Simulation summary

the gas-phase dissociative ionization e⁻ + YCl2(NEtMe) → YCl(NEtMe)⁺ (rearranged) + Cl + 2 e⁻ / CCSD(T)//ωB97X-D3(BJ) (remark: not checked against measurements) / 0 K thermochemical threshold energy 10.95 eV
gas-phase dissociative electron attachment e⁻ + MgCp(CF3) → Mg(CF3)⁻ + Cp / r2SCAN-D4//ωB97X-D3(BJ) (remark: not checked against measurements) / 0 K thermochemical threshold energy 2.07 eV
gas-phase dissociative ionization e⁻ + SiMe3(nBu) → SiMe2(nBu) + CH3⁺ + 2 e⁻ / CCSD(T)//ωB97X-D3(BJ) (remark: not checked against measurements) / 0 K thermochemical threshold energy 13.76 eV
gas-phase dissociative electron attachment e⁻ + AsMe2(NEtMe) → AsMe2⁻ + NEtMe / r2SCAN-D4//ωB97X-D3(BJ) (remark: not checked against measurements) / 0 K thermochemical threshold energy 1.55 eV
gas-phase ion-pair formation e⁻ + MgCp2(OH2) → MgCp(OH2)⁺ + Cp⁻ + e⁻ / PBE0-D3(BJ)//ωB97X-D3(BJ) (remark: not checked against measurements) / 0 K thermochemical threshold energy 6.55 eV
gas-phase dissociative ionization e⁻ + As(SMe)3 → As(SMe)2⁺ + SMe + 2 e⁻ / ωB97M-V//ωB97X-D3(BJ) (remark: not checked against measurements) / 0 K thermochemical threshold energy 9.24 eV
the gas-phase dissociative ionization e⁻ + Sn(MeCp)2 → Sn(MeCp)⁺ + MeCp + 2 e⁻ / PBE0-D3(BJ)//ωB97X-D3(BJ) (remark: not checked against measurements) / 0 K thermochemical threshold energy 7.65 eV
the gas-phase dissociative electron attachment e⁻ + Co(CO)(NO)(PMe3) → Co(CO)(PMe3) + NO⁻ / PBE0-D3(BJ)//ωB97X-D3(BJ) (remark: not checked against measurements) / 0 K thermochemical threshold energy 1.82 eV
gas-phase ion-pair formation e⁻ + Zr(NHMe)(NMe2)3 → Zr(NMe2)3⁺ + NHMe⁻ + e⁻ / B2GP-PLYP-D3(BJ)//ωB97X-D3(BJ) (remark: not checked against measurements) / 0 K thermochemical threshold energy 8.74 eV
gas-phase dissociative ionization e⁻ + Fe(CO)4(NMe3) → Fe(CO)4 + NMe3⁺ + 2 e⁻ / r2SCAN-D4//ωB97X-D3(BJ) (remark: not checked against measurements; the double hybrid and the other functionals disagree; a ground state's spin is unsure) / 0 K thermochemical threshold energy 8.74 eV
gas-phase dissociative ionization e⁻ + NbF5(py) → NbF5⁺ + pyridine + 2 e⁻, py: pyridine / r2SCAN-D4//ωB97X-D3(BJ) (remark: not checked against measurements) / 0 K thermochemical threshold energy 14.49 eV
gas-phase dissociative electron attachment e⁻ + PdH(hfac) → PdH⁻ + hfac, hfac: hexafluoroacetylacetonato / B2GP-PLYP-D3(BJ)//ωB97X-D3(BJ) (remark: not checked against measurements) / 0 K thermochemical threshold energy 1.75 eV
the gas-phase dissociative ionization e⁻ + W(C2Me2)(CO)5 → W(C2Me2)(CO)4 + CO⁺ + 2 e⁻, C2Me2: 2-butyne / r2SCAN-D4//ωB97X-D3(BJ) (remark: not checked against measurements) / 0 K thermochemical threshold energy 14.79 eV
gas-phase ion-pair formation e⁻ + 4-MeOC6H4NH2 → C6H6N⁺ (SMILES Nc1cc[c]cc1) + OCH3⁻ + e⁻, parent molecule: 4-methoxyaniline / CCSD(T)//ωB97X-D3(BJ) (remark: not checked against measurements) / 0 K thermochemical threshold energy 10.47 eV
gas-phase dissociative electron attachment e⁻ + Zr(SiMe3)(OMe)3 → Zr(OMe)3 + SiMe3⁻ / B2GP-PLYP-D3(BJ)//ωB97X-D3(BJ) (remark: not checked against measurements) / 0 K thermochemical threshold energy 1.83 eV
gas-phase dissociative electron attachment e⁻ + InMe2(tBu) → InMe(tBu) + CH3⁻ / CCSD(T)//ωB97X-D3(BJ) (remark: not checked against measurements) / 0 K thermochemical threshold energy 2.59 eV